DFT results

We ran HSE on nitrogen incorporated on the oxygen sublattice adjacent to sodium incorporated on the magnesium sublattice in rock salt magnesia (charge -1, spin 1/2, about C4v symmetry, nucleus: Na with 5 O at 2.19 to 2.22 Å and 1 N at 2.21 Å, part of the defect, 2.21 Å from the atom with the most spin) and found that its C$_Q$(²³Na) is 1.70 MHz, its asymmetry parameter of the electric-field-gradient (EFG) tensor is 0.00, its net unpaired spin inside the atomic Voronoi polyhedron is 0.035 electrons, its N$_s$↑ − N$_s$↓ in the atom's PAW sphere is 0.004 electrons and its p-projected spin magnetization within the atom's PAW sphere is 0.009 electrons.